Simulation summary

CaS (100) on top of Ga$_2$AsP (001) [zincblende (100)] by r2SCAN+rVV10 -> separation work 0.845 J/m^2, closest atomic contact across the interface 2.51 Å, interface dipole -1.44 eV
CuAu$_3$ (100) on top of CaS (100) by r2SCAN+rVV10 (remark: this method failed a lab check: work of separation) -> separation work 0.966 J/m^2
Cu (111) on top of WC (10$\bar{1}$0), fit 4 by r2SCAN+rVV10 -> separation work 3.68 J/m^2, closest atomic contact across the interface 1.93 Å, work function difference (Cu minus WC) -0.586 eV
Mo(110) on MoN(0001) (δ-MoN structure) by r2SCAN+rVV10 -> ideal work of separation (W$_{sep}$) 4.98 J/m^2, work of adhesion (capped at twice the metal surface energy) 4.98 J/m^2, wetting angle θ 61.4 °, equilibrium interface separation d$_{eq}$ 0.983 Å
TiTe$_2$ (0001) on top of cubic ZnS (110), fit 3 by r2SCAN+rVV10 (remark: this method failed a lab check: work of separation) -> separation work 0.229 J/m^2
Fm-3m TaN(100) on F-43m BN(110) by r2SCAN+rVV10 (remark: this method failed a lab check: work of separation) -> separation work 1.74 J/m^2
Ge$_2$ON$_2$ (110) on top of cubic C (110) by r2SCAN+rVV10 -> separation work 2.54 J/m^2, closest atomic contact across the interface 1.39 Å
Ru (0001) on top of BaWO$_4$ (101) by r2SCAN+rVV10 (remark: this method failed a lab check: work of separation) -> separation work 0.641 J/m^2
V$_3$B$_4$ (112) on top of hexagonal CdSe (10$\bar{1}$0) by r2SCAN+rVV10 (remark: this method failed a lab check: work of separation) -> separation work 1.29 J/m^2
LaOF (100) on top of Lu$_2$O$_3$ (110) by r2SCAN+rVV10 -> separation work 1.36 J/m^2, closest atomic contact across the interface 2.14 Å, interface dipole -0.216 eV
P-3m1 La2O2Se(01-11) on Pm-3m SrTiO3(100) by r2SCAN+rVV10 -> separation work 1.37 J/m^2, closest atomic contact across the interface 1.97 Å, interface dipole -0.575 eV
CaTe (100) on top of Lu$_2$O$_3$ (100) by r2SCAN+rVV10 -> separation work 1.38 J/m^2, closest atomic contact across the interface 2.18 Å, interface dipole 2.27 eV
C2/m NbAs2(001) on P-3m1 CaO2H2(0001) by r2SCAN+rVV10 (remark: this method failed a lab check: work of separation) -> separation work 0.991 J/m^2
P42/mnm RuO2(100) on Im-3m Na(100), fit 4 by r2SCAN+rVV10 -> separation work 2.35 J/m^2, closest atomic contact across the interface 2.19 Å, work function difference (RuO$_2$ minus Na) 3.07 eV
Lu$_2$O$_3$ (110) on top of Cu$_3$NbSe$_4$ (110) by r2SCAN+rVV10 -> separation work 0.921 J/m^2, closest atomic contact across the interface 1.85 Å, interface dipole -1.04 eV
Fm-3m Ir(111) on Fm-3m ZrO2(111) by r2SCAN+rVV10 (remark: this method failed a lab check: work of separation) -> separation work 1.48 J/m^2